Calculated properties

According to r²SCAN, Ga₂SrH₂ (P3̄m1, no. 164) has a sunlight absorbed by an opaque piece of 60 %, a daylight through a 10 nm film of 35 %, a width of hyperbolic range of 0.00 eV and a mean interband ε2 from 800 to 2500 nm of 5.0.
According to r²SCAN, Zn₂Eu₂As₃ (C2/m, no. 12) has a sunlight absorbed by an opaque piece of 65 %, a daylight through a 10 nm film of 43 %, a width of hyperbolic range of 0.00 eV and a mean interband ε2 from 800 to 2500 nm of 8.2.
At the r2SCAN+rVV10 level, CaAgBi (P-62m) shows a sunlight absorbed by an opaque piece of 53 %, a daylight through a 10 nm film of 18 %, a width of hyperbolic range of 0.00 eV and a mean interband ε2 from 800 to 2500 nm of 6.9.
According to r²SCAN, AuLaSrGe (F4̄3m, no. 216) has a sunlight absorbed by an opaque piece of 42 %, a daylight through a 10 nm film of 19 % and a mean interband ε2 from 800 to 2500 nm of 44.
According to r²SCAN, Fe₆TiSi₅ (Immm, no. 71) has a sunlight absorbed by an opaque piece of 51 %, a daylight through a 10 nm film of 21 %, a width of hyperbolic range of 0.00 eV and a mean interband ε2 from 800 to 2500 nm of 18.
At the r²SCAN level, rock-salt GeS (Fm-3m) shows a sunlight absorbed by an opaque piece of 40 %, a daylight through a 10 nm film of 9 % and a mean interband ε2 from 800 to 2500 nm of 20.
According to r²SCAN, RuTa₂Si₂ (P4/mbm, no. 127) has a sunlight absorbed by an opaque piece of 48 %, a daylight through a 10 nm film of 18 %, a width of hyperbolic range of 0.00 eV and a mean interband ε2 from 800 to 2500 nm of 25.
At the r2SCAN+rVV10 level, ZnCu₂GeTe₄ (I4̄2m, no. 121) shows a sunlight absorbed by an opaque piece of 66 %, a daylight through a 10 nm film of 51 %, a width of hyperbolic range of 0.00 eV and a mean interband ε2 from 800 to 2500 nm of 7.8.
At the r2SCAN+rVV10 level, Tl₄TeSe₂ (Cmcm, no. 63) shows a sunlight absorbed by an opaque piece of 62 %, a daylight through a 10 nm film of 44 %, a width of hyperbolic range of 0.00 eV and a mean interband ε2 from 800 to 2500 nm of 11.
At the r2SCAN+rVV10 level, Sc₄GeTe₄ (C2/m, no. 12) shows a sunlight absorbed by an opaque piece of 59 %, a daylight through a 10 nm film of 34 %, a width of hyperbolic range of 0.00 eV and a mean interband ε2 from 800 to 2500 nm of 6.6.
At the r2SCAN+U level, TiZrAm₂O₆ (I4/m, no. 87) shows a sunlight absorbed by an opaque piece of 76 %, a daylight through a 10 nm film of 76 %, a width of hyperbolic range of 0.00 eV and a mean interband ε2 from 800 to 2500 nm of 8.9.
At the r2SCAN+rVV10 level, TiZrSe₄ (P2/m, no. 10) shows a sunlight absorbed by an opaque piece of 59 %, a daylight through a 10 nm film of 44 %, a width of hyperbolic range of 0.00 eV and a mean interband ε2 from 800 to 2500 nm of 8.9.